Computed values

According to HISS, WZrSi2 in Imm2 has a near-Fermi-level density of states (DOS, window half-width ≈ 0.2 eV) of 0.310 states/eV per atom and a mean Fermi speed of 6.268 10⁵ m/s.
According to r2SCAN+rVV10, theta-Al2Cu in I4/mcm has a near-Fermi-level density of states (DOS, window half-width ≈ 0.2 eV) of 0.318 states/eV per atom.
At the hybrid DFT (HSE06) level, CsAgF5 in C2/m (lattice fixed to that of FrAgF5) shows a near-Fermi-level density of states (DOS, window half-width ≈ 0.2 eV) of 0.061 states/eV per atom.
According to DFT (PBEsol), ScAg2Ga2 in I4/mmm has a near-Fermi-level density of states (DOS, window half-width ≈ 0.2 eV) of 0.659 states/eV per atom.
At the optPBE-vdW level, HfZr2N in Immm shows a near-Fermi-level density of states (DOS, window half-width ≈ 0.2 eV) of 0.578 states/eV per atom and a mean Fermi speed of 3.645 10⁵ m/s.
At the rev-vdW-DF2 level, TiNbWAg in Pmmm (lattice fixed to that of TiNbWRu) shows a near-Fermi-level density of states (DOS, window half-width ≈ 0.2 eV) of 0.829 states/eV per atom and a mean Fermi speed of 4.106 10⁵ m/s.
According to hybrid DFT (HSE06), Sn3InO in Pm-3m (+1% biaxial strain in the (001) plane) has a near-Fermi-level density of states (DOS, window half-width ≈ 0.2 eV) of 0.373 states/eV per atom, a total energy per atom referenced to zero strain of 1.471 meV/atom and an average in-plane stress (σ_xx + σ_yy)/2 (tensile > 0) of 1.071 GPa.
At the DFT (PBEsol) level, CaLaPdCu in F-43m shows a near-Fermi-level density of states (DOS, window half-width ≈ 0.2 eV) of 0.648 states/eV per atom, a mean Fermi speed of 4.973 10⁵ m/s, an isotropic shear modulus μ (Hill approximation) of 24.64 GPa, a VRH-averaged elastic modulus E of 65.46 GPa, a single-crystal elastic constant C11 of 95.47 GPa and a single-crystal elastic constant C12 of 47.60 GPa.
According to DFT (r2SCAN), Nb2Ga in I4/mmm has a near-Fermi-level density of states (DOS, window half-width ≈ 0.2 eV) of 0.931 states/eV per atom, a mean Fermi speed of 2.819 10⁵ m/s, a free-carrier plasma energy averaged over all directions of 3.778 eV, an in-plane Drude plasma frequency of 3.486 eV, a c-axis Drude plasma frequency of 4.304 eV and a ρ_0λ averaged over transport directions of 11.19 10⁻¹⁶ Ω m².
According to TPSS, NiAs-type cobalt(II) sulfide in P6_3/mmc has a near-Fermi-level density of states (DOS, window half-width ≈ 0.2 eV) of 0.751 states/eV per atom and a mean Fermi speed of 3.091 10⁵ m/s.
According to r2SCAN+rVV10, MoCo2 in Cmcm has a near-Fermi-level density of states (DOS, window half-width ≈ 0.2 eV) of 1.007 states/eV per atom.
According to DFT (PBEsol), Ag2CuGeS4 in I-4 has a near-Fermi-level density of states (DOS, window half-width ≈ 0.2 eV) of 0.672 states/eV per atom, an isotropic shear modulus μ (Hill approximation) of 18.73 GPa, a VRH-averaged elastic modulus E of 51.92 GPa, a single-crystal elastic constant C11 of 92.24 GPa, a single-crystal elastic constant C12 of 73.84 GPa and a single-crystal elastic constant C13 of 66.99 GPa.
According to DFT (PBEsol), BaAuZn3 in I4mm has a near-Fermi-level density of states (DOS, window half-width ≈ 0.2 eV) of 0.581 states/eV per atom, a free-carrier plasma energy averaged over all directions of 5.027 eV, an in-plane Drude plasma frequency of 5.417 eV, a c-axis Drude plasma frequency of 4.137 eV, a ρ_0λ averaged over transport directions of 12.57 10⁻¹⁶ Ω m² and a basal-plane resistivity scaling figure of merit (ρ_0λ) of 10.71 10⁻¹⁶ Ω m².
According to rVV10, ordered HfS0.5SeTe0.5 in P3m1 (+0.75% uniaxial strain parallel to [11-20]) has a near-Fermi-level density of states (DOS, window half-width ≈ 0.2 eV) of 0.229 states/eV per atom, a total energy per atom referenced to zero strain of 0.358 meV/atom and a uniaxial stress σ (positive in tension) of 0.639 GPa.
According to DFT (LDA), WRu in P4/nmm has a near-Fermi-level density of states (DOS, window half-width ≈ 0.2 eV) of 1.018 states/eV per atom.
According to DFT (LDA), PdIn in P6/mmm has a near-Fermi-level density of states (DOS, window half-width ≈ 0.2 eV) of 0.430 states/eV per atom.
According to DFT (LDA), HfZrVN2 in R3m (lattice fixed to that of HfZrNbN2) has a near-Fermi-level density of states (DOS, window half-width ≈ 0.2 eV) of 0.509 states/eV per atom.
According to AM05+SOC, VCu3 in Pm-3m has a near-Fermi-level density of states (DOS, window half-width ≈ 0.2 eV) of 0.667 states/eV per atom, a maximum local spin moment of 2.071 Bohr magnetons and a largest single-atom μ_orb (magnitude) of 0.012 Bohr magnetons.
According to r2SCAN+SOC, TaVGe in Imma has a near-Fermi-level density of states (DOS, window half-width ≈ 0.2 eV) of 0.650 states/eV per atom.
According to hybrid DFT (HSE06), La2Pd2PBiO2 in P4mm (at 2.5 GPa) has a near-Fermi-level density of states (DOS, window half-width ≈ 0.2 eV) of 0.339 states/eV per atom.
At the DFT (PBEsol) level, Pd2In in Fd-3m (lattice fixed to that of Ni2In) shows a near-Fermi-level density of states (DOS, window half-width ≈ 0.2 eV) of 0.601 states/eV per atom.
According to hybrid DFT (HSE06), Nb5Fe in P4/mmm (+1.6% biaxial strain parallel to (001), zero out-of-plane strain) has a near-Fermi-level density of states (DOS, window half-width ≈ 0.2 eV) of 0.865 states/eV per atom, a DOS spin polarization near E_F of 2.75 %, a maximum local spin moment of 2.951 Bohr magnetons, a total energy per atom referenced to zero strain of 9.459 meV/atom and an average in-plane stress (σ_xx + σ_yy)/2 (tensile > 0) of 5.309 GPa.
At the hybrid DFT (HSE06) level, HfPt2Cu in I4/mmm shows a near-Fermi-level density of states (DOS, window half-width ≈ 0.2 eV) of 0.298 states/eV per atom, a mean Fermi speed of 7.077 10⁵ m/s, an isotropic shear modulus μ (Hill approximation) of 85.68 GPa, a VRH-averaged elastic modulus E of 226.3 GPa, a single-crystal elastic constant C11 of 268.7 GPa and a single-crystal elastic constant C12 of 177.6 GPa.
At the DFT (LDA) level, TaMo6 in R-3m shows a near-Fermi-level density of states (DOS, window half-width ≈ 0.2 eV) of 0.516 states/eV per atom.
At the WC level, zinc blende Sn0.5Ge0.5 (at 1 GPa) shows a near-Fermi-level density of states (DOS, window half-width ≈ 0.2 eV) of 0.040 states/eV per atom.
According to SCAN+rVV10, VMnGa in I4mm has a near-Fermi-level density of states (DOS, window half-width ≈ 0.2 eV) of 0.936 states/eV per atom and a mean Fermi speed of 2.478 10⁵ m/s.
At the MS2 level, Ru3Ir in Pmm2 shows a near-Fermi-level density of states (DOS, window half-width ≈ 0.2 eV) of 0.807 states/eV per atom and an energy relative to the P63/mmc phase of 8.90 meV/atom.
According to vdW-DF2, HfAu5Al4 in P4/mmm (lattice fixed to that of HfIr5Al4) has a near-Fermi-level density of states (DOS, window half-width ≈ 0.2 eV) of 0.383 states/eV per atom.
According to DFT (LDA), silver selenide in P-3m1 has a near-Fermi-level density of states (DOS, window half-width ≈ 0.2 eV) of 0.303 states/eV per atom and a mean Fermi speed of 4.430 10⁵ m/s.
At the DFT (r2SCAN) level, Pt3Pd5 in R-3m shows a near-Fermi-level density of states (DOS, window half-width ≈ 0.2 eV) of 1.907 states/eV per atom.
According to hybrid DFT (HSE06), LiPdP in F-43m (lattice fixed to that of CuPdP) has a near-Fermi-level density of states (DOS, window half-width ≈ 0.2 eV) of 0.422 states/eV per atom and a mean Fermi speed of 8.885 10⁵ m/s.
According to r2SCAN+rVV10, ordered Zr0.5Hf0.5NiGe2 in P4mm (remark: doubtful: the cells may be in different spin or electronic states, so their differences needn't come from the stated change) has a near-Fermi-level density of states (DOS, window half-width ≈ 0.2 eV) of 0.564 states/eV per atom.